Simulation summary

| Formula | Symmetry | Case | Functional | Result |
|---|---|---|---|---|
| H6 Ir1 Na1 Pb1 | F-43m | - | SevenNet-0 (machine-learned potential) | elastic stiffness c11 58.85 GPa; elastic stiffness c12 32.50 GPa; elastic stiffness c44 -0.45 GPa |
| O6 Se1 Te1 | R-3 | uniaxial strain ε = -1.2% along [0001] | N12-SX | theoretical band gap 2.7 eV |